DFT results

We ran PET-OMAD-S (machine-learned potential) on NiCu3Ag2 (space group P-3m1) (+1% uniaxial strain along [0001]) and found that its lowest ω_opt(Γ) (< 0 if imaginary) is 48.11 cm-1.